Calculated properties

## BeCdSn<sub>2</sub>SbAs<sub>3</sub> (Cm), (001) plane strained biaxially by -1.2%
r²SCAN results
remark: without LO-TO splitting
top optical phonon: 479 cm⁻¹

## Ti<sub>2</sub>TaAl<sub>3</sub> (Cmmm)
PBEsol results
remark: without LO-TO splitting
top optical phonon: 320 cm⁻¹